Q: What does SevenNet-0 (machine-learned potential) give for Cu₅Ge (space group #155) ((0001) biaxial strain, ε = +2.4%)?
A: The mean atomic volume is 12.7 Å³/atom.